Calculated properties

- stibnite Sb2S3 [Pnma], C on S's site, on the 4c site with 3 Sb neighbours at a mean 2.72 Å: HSE06 C–Sb nearest-neighbour bond length for charge -2 2.17 Å, off-center displacement of C (charge state -2) 0.41 Å
- α-cristobalite SiO2(101) with 4.9 single silanols per nm², etch step (*O)SnF3 + HF(g) → *OH + SnF4(g) (HF breaking the last Sn-O back bond; once the site has reacted with 2 HF; Sn in place of the reacting Si atom; the site also has a dative bond to *OH), 1.63 nm² cell: r²SCAN+rVV10 (remark: not checked against measurements) adsorption energy of the pre-reaction complex (negative if exothermic) -0.70 eV, reaction energy from separated reactants to separated products 1.14 eV, E(separated products) − E(separated reactants) at the best site found 1.04 eV, reaction energy from separated reactants to adsorbed products -0.14 eV, E_des of the gaseous product 1.28 eV
- elementary step Me-amd* → CH3NC(CH3)NCH2* + H* over the Al/Ru-terminated RuAl(110) slab, Me-amd: N,N'-dimethylacetamidinate: rev-vdW-DF2 length of the breaking C-H bond in the transition state 1.50 Å, ν_imag of the transition state (magnitude, slab frozen) 842 1/cm, net atomic Bader charges summed over the adsorbate in the transition state -0.88 e, ΔZPE‡ (forward) -0.15 eV
- bare GaN(10-10), C atom (in C6O5W; bonded to O and W; one of 4 alike) of reacted W(CO)6 (split into C6O5W (on Ga and N) and O (on Ga)), coverage 1.01 per nm²: r²SCAN on r²SCAN+rVV10 geometries (remark: other products may be lower; less sure, as electrons probably drifted into a level that the hole pulls down) Bader atomic charge q(C) in the core-hole final state, hole charge counted 0.33 e, change in adsorbate Bader electron population from the ground state to the core-hole state (overestimates electron transfer) 0.39
- amorphous indium zinc oxide with an atomic In:Zn ratio of 2:1, O atom (neighbours Zn at 1.91 Å (which has 4 O), Zn at 2.01 Å (4 O), In at 2.30 Å (6 O)), sample 5, generated by quenching, no defect introduced, smeared by 1 eV, energy axis anchored to the peak position measured for ZnO: r²SCAN with half a core hole (remark: not checked against measurements; a learned potential made the glass) O K-edge absorption intensity at the top of peak 1 of 3 (as a cross section) 1.34 Mb, cross section at the 2nd of 3 maxima in the O K-edge NEXAFS 0.95 Mb, σ_abs at the 3rd of 3 O K-edge peaks 0.45 Mb
- amorphous indium gallium oxide with an atomic In:Ga ratio of 3:1, In atom (bonded to 6 O at 2.11 to 2.27 Å), sample 5, generated by quenching, no defect introduced: r²SCAN with semicore states (remark: such values missed their lab check, which had only other elements; a learned potential made the glass) QCC C_Q for In-115 172 MHz
- freestanding (010)-oriented HfO2 thin film 2 cation layers thick, cut from the ferroelectric orthorhombic Pca2_1 phase, in-plane variable-cell relaxation, area A taken as cut, bare surfaces, polar axis ∥ [001]: PBEsol on r²SCAN+rVV10 geometries (remark: not checked against measurements; the film left that phase as it relaxed, and what it became depends on the search) slab energy in excess of the bulk crystal divided by the total area of both surfaces 0.785 J m-2, energy measured from that of the bulk P21/c monoclinic structure 704.8 meV per cation
- surface reaction MoO2I2(ads) + BH2(ads) → MoO2I(ads) + BH2I(ads) on Mo(111): harmonic transition-state theory on rev-vdW-DF2 (remark: this method missed its lab check on barriers; a bond is so stretched that an adsorbate may be little more than its pieces; the path's real top is probably higher; only an estimate, as no saddle converged) log10 of the forward rate constant in site⁻¹ s⁻¹ at 200 °C and unit coverages -25.1, log10 of the forward rate constant in site⁻¹ s⁻¹ at 300 °C and unit coverages -18.1, log10 of the forward rate constant in site⁻¹ s⁻¹ at 400 °C and unit coverages -13.1
- aqueous Al-N scission with HF2⁻ as the etching species (AlF2(H2O)-NHAl(OH)2(H2O) cluster for AlN), 3 additional explicit waters, etchant concentration 1 mol/L, via initial coordination of the entering group to the metal: r²SCAN-D4/SMD//B3LYP-D4 (remark: this method missed its lab check; includes the metal's uptake of water; the metal may hold too few waters; forms with a further bridge, which can be much lower, were left out) ΔG of the product complex vs. separated reactants (25 °C) -107.1 kJ/mol
- T-phase (P42/nmc) Hf0.5Zr0.5O2 (101) film with 6 layers of metal ions and vacuum on both sides, indices based on a 3.6 × 3.6 × 5.2 Å unit cell, layered Hf/Zr ordering, 2 adsorbed H2O per face, 45 Å² surface cell: r²SCAN on r²SCAN+rVV10 geometries (remark: not checked against measurements; sensitive to the arrangement of H) size of the vacuum-level shift from one face to the other 0.30 eV
- interstitial O near the a-Al2O3/a-SiO2 interface, 4.7 Å from interface 1 in a-Al2O3, coordinated by 2 Al and 1 O in the +1 charge state and by 3 Al in the -2 charge state: HSE06 (remark: one site in one model; this method missed its lab check) isotropic 17O hyperfine parameter at the most spin-polarized atom in charge state -1 -66.4 MHz
- clean TiN(100) slab, I atom (bonded to Ti of the surface) of the adsorbed product of the step SiH2I2 → SiH2I* + I*, areal coverage of 0.86 per square nanometer: RPBE ΔSCF on r²SCAN+rVV10 geometries (remark: its lab check passed, but had no case like this; the program warned about the relaxation's electronic state; the product may have lower forms) I 3d5/2 BE (vs. EF, one-point calibration to experiment) 619.03 eV
- ordered inverse spinel SnZn2O4 [P4_122, No. 91], Ta-on-Zn substitution, Wyckoff 4a site, 6-fold coordinated by O, mean neighbour distance 2.13 Å: HSE06 (remark: this charge state isn't settled) Ta–O nearest-neighbour bond length for charge +3 1.91 Å, off-center displacement of Ta (charge state +3) 0.07 Å, Ta–O nearest-neighbour bond length for charge +2 2.00 Å, off-center displacement of Ta (charge state +2) 0.01 Å
- HfS2 (P-3m1) with 5.56% Cl substitution for S (1.7×10²¹ cm⁻³), periodically doped bulk layered solid, neutral dopants, cell held at the pristine r2SCAN+rVV10 size and shape, no spin-orbit interaction: r²SCAN on r²SCAN+rVV10 geometries (remark: the same calculation in HSE06 missed its lab check) computed band gap change of the undoped host at the same electron concentration in a jellium background 0.029 eV, m*_opt (undoped host + jellium, same electron concentration) 0.720 m_0, unscreened plasma energy Ep of the undoped host with an equal conduction-electron density on a uniform positive background 1.78 eV
- Si, Au at a substitutional site neighboring Se at a substitutional site, charge 0, spin 1/2, about Cs symmetry, nucleus: Se with 3 Si at 2.42 Å and 1 Au at 2.76 Å, part of the defect, 2.76 Å from the atom with the most spin: PBEsol on HSE06 geometries (remark: not a gapped ground state in this method; sensitive to the k-mesh; rough, as it's sensitive to the k-mesh; the isotropic part lacks core polarization; in a test radical the isotropic part was over 25% off the all-electron value) isotropic part of the ⁷⁷Se hyperfine interaction 73.3 MHz, anisotropic ⁷⁷Se hyperfine coupling constant b (A∥ = a + 2b) 2.18 MHz
- H_i in a-In-Ga-O (In:Ga = 2:1), mean across sites: DD-PBE0 + transition-state theory with r²SCAN prefactors (remark: a learned potential made the glass; not checked against measurements; in r2SCAN it would probably ionise first at some sites; leaves out hops that are too fast for the theory, which lowers the mean) common logarithm of the jump frequency in s⁻¹ for the lowest-barrier H migration step among metal cations, charge state -1, at 400 °C 7.2